Calculated properties

At the r²SCAN level, YAg2Zn (Cmcm, no. 63) shows a ΔHf of -0.2 eV per atom.

According to r²SCAN, Ra3Rh2H12 (P-3m1, no. 164) has a ΔHf of -0.6 eV per atom.

At the r2SCAN+U level, BaZnFeF7 (P21/c, no. 14) shows a ΔHf of -3.1 eV per atom.

At the r²SCAN level, NaCa2SbO (P4/mmm) shows a ΔHf of -1.8 eV per atom.

According to r²SCAN, Ag2Ga3 (Fdd2, no. 43) has a ΔHf of 0.1 eV per atom.

According to r²SCAN, Ca2Ni3PtSn4 (P-4m2, no. 115) has a ΔHf of -0.5 eV per atom.

At the r²SCAN level, Ba4AgSb3O12 (Im-3m) shows a ΔHf of -2.2 eV per atom.

According to r2SCAN+rVV10, AlAtBr6 (P21, no. 4) has a ΔHf of -0.7 eV per atom.

According to r²SCAN, Hf3Rh4Ag (R-3m, no. 166) has a ΔHf of -0.8 eV per atom.

At the r²SCAN level, YMg2CuAu4 (R-3m, no. 166) shows a ΔHf of -0.6 eV per atom.

According to r2SCAN+U, AcCr(PO4)2 (P-3, no. 147) has a ΔHf of -3.0 eV per atom.

According to r²SCAN, TbCo3Ga2 (P6/mmm, no. 191) has a ΔHf of -0.3 eV per atom.

At the r²SCAN level, LiCrHfS4 (Imma, no. 74) shows a ΔHf of -1.5 eV per atom.

At the r2SCAN+rVV10 level, AgHgSI (P212121) shows a ΔHf of -0.3 eV per atom.

At the r2SCAN+U level, VMoO2 (Pc, no. 7) shows a ΔHf of -1.7 eV per atom.

According to r²SCAN, SrLa2Sn9 (P4/mmm) has a ΔHf of -0.5 eV per atom.